Calculated properties

bare Ge(100), with buckled dimers (p(2×2)), C atom (in C2H6N; bonded to 3 H and N; one of 2 alike) of the adsorbed product of the step Hf(NMe2)3* → Hf(NMe2)2* + NMe2* (earlier: Hf(NMe2)4 dissociates at its bond to NMe2), coverage 0.78 per nm² by r²SCAN+rVV10 (remark: the product may have lower forms) → d_min(C–H) 1.09 Å, distance from C to its farthest bonded H neighbor 1.11 Å, C–N bond length 1.45 Å, vertical position with respect to the top non-H surface atom prior to adsorption 1.5 Å
V2N [P-31m, no. 162], vacancy-mediated Mg diffusion, V-site substitutional–vacancy pair, vacancy also on the V site by DFT-r2SCAN → net atomic charge of Mg from Bader analysis, lowest-energy state 1.63 e, magnetic moment of Mg in the lowest-energy state 0 μ_B, relaxation volume Ω_rel of the lowest-energy state -0.4 Å³, shortest Mg-N distance in the lowest-energy state 2.02 Å
single Cs atom on freestanding 1T-ZrS2 monolayer with two S vacancies at nearest sites on opposite faces, adsorption geometry, 46-atom sheet under periodic boundary conditions by HSE06+rVV10 on r²SCAN+rVV10 geometries → E_HOMO − E_vac (atom side) -4.17 eV, E_LUMO vs. vacuum level on the side with the atom -3.86 eV
Mo-on-Mo(321) thermal ALD with a Mo(EtPh)2 dose ahead of each H2O dose, doses: 10 Pa for 2 s then 100 Pa for 10 s, with 5 s purges, PhEt: ethylbenzene by a mean-field microkinetic model on optB88-vdW//rev-vdW-DF2 (worse than guessing on published processes) (remark: this model missed its lab check; every site acts as a step edge in the model; the precursor already loosens a ligand as it lands; the model has no sink for the precursor's carbon, so any that stays limits growth; no sign that the precursor is stable; saturation is unsure, as dense layers rebuild the surface) → atomic layer deposition window, upper temperature (scanned 50–400 °C) 350 °C
α-Ga2O3 (R-3c) with a 4.17% F fraction on the O sublattice (2.6×10²¹ cm⁻³), periodically repeated neutral dopants, lattice constants fixed at the undoped r2SCAN values, no SOC by TASK on r²SCAN geometries (remark: not checked against measurements) → doped-to-undoped band velocity ratio at the Fermi surface, corrected for supercell band folding 1, Bloch character of the unfolded band at the Fermi energy 98 %, F-derived fraction of the band at the Fermi level EF 1.3 %, pre-doping band weight on the replaced atom at EF 2.0 %
polar orthorhombic HfO2 [Pca21, no. 29], O-site N adjacent to Hf-site Al (N_O–Al_Hf), charge +1, spin 1/2, on the O site with 3 Hf at a mean 2.10 Å, about C1 symmetry, nucleus: Al with 4 O at 1.81 to 2.02 Å and 1 N at 1.93 Å, part of the defect, 1.93 Å from the atom with the most spin by DFT-HSE06 (remark: the electron may be partly the host's own; the isotropic part lacks core polarization) → principal ²⁷Al hyperfine coupling of smallest magnitude -32.4 MHz, principal ²⁷Al hyperfine coupling of second-largest magnitude -34.0 MHz, ²⁷Al principal hyperfine constant Aii (largest in magnitude) -35.1 MHz
aqueous ligand-exchange step [Ge(C2O4)(OH)3(H2O)]⁻ + C2H2O4 = [Ge(C2O4)2(OH)(H2O)]⁻ + 2 H2O, ligand, in any protonation state: oxalate by r²SCAN-D4/SMD//B3LYP-D4 with 12 explicit outer waters (remark: not checked against measurements, and ωB97M-V/SMD's mean absolute error on binding constants is 2.5 log units) → decadic logarithm of Keq at 25 °C 3.8
C [Fd-3m], Al on C's site next to a vacancy of C, charge -2, spin 1/2, about C2h symmetry, nucleus: C with 3 C at 1.50 to 1.52 Å and 1 Al at 2.02 Å, with the most spin, mean of 4 alike by r²SCAN on HSE06 geometries (remark: in a test radical the isotropic part was over 25% off the all-electron value) → isotropic ¹³C hyperfine coupling constant 77.1 MHz, dipolar part of the ¹³C hyperfine interaction, (A∥ − A_iso)/2 20.4 MHz
SiH3N(CH3)2 on Si-precovered (13.4 nm⁻²) Ni-terminated δ-Ni2Si(100), b<a<c, periodic surface cell of 1.05 square nanometres by optB88-vdW//rev-vdW-DF2 (remark: the same calculation in rev-vdW-DF2 missed its lab check on clean surfaces; the surface itself rearranges) → adsorption energy, with more negative values meaning stronger binding -0.96 eV
SiO2 (amorphous, 4.1 surface OH per nm²), C atom (in C2H7O2Si; bonded to 3 H and Si) of the adsorbed product of the step O-SiMe(OMe)2* + H2O → O-SiMe(OH)(OMe)* + MeOH (earlier: SiMe(OMe)3 binds at O-H and loses OMe as MeOH), surface concentration Γ = 0.69 nm⁻² by r²SCAN ΔSCF on r²SCAN+rVV10 geometries (remark: not checked against measurements; one small patch, and a learned potential made the glass; the surface is metastable, as it has a lower form; the product may have lower forms) → core-level C 1s binding-energy shift (relative to C bonded to 3 H and Si in gaseous SiMe(OMe)3) 0.03 eV, initial-state part of the C 1s shift (relative to C bonded to 3 H and Si in gaseous SiMe(OMe)3) 0.50 eV, final-state (screening) part of the C 1s shift (relative to C bonded to 3 H and Si in gaseous SiMe(OMe)3) -0.47 eV
a-InGaO (In:Ga = 2:1), O atom (bonded to 1 In and 2 Ga; 3.85 Å from the defect) at an O vacancy holding two H (charge 0; as two H on metals; the missing O was bonded to 4 In; nearest metals In at 2.2 Å, In at 2.2 Å, In at 2.3 Å, In at 2.4 Å and Ga at 3.7 Å) by HSE06 on r²SCAN geometries (remark: such values missed their lab check; a learned potential made the glass) → ¹⁷O quadrupole coupling constant (C_Q) 4.61 MHz
alpha-Al2O3, Cu in an interstitial position (Cu_i), net charge: +2, unpaired electrons: 1 by DFT-HSE06 → shortest Cu–Al distance around Cu (×2) 2.25 Å, k_stretch(Cu–Al) for the 2 nearest Al atoms 9.7 eV/Å²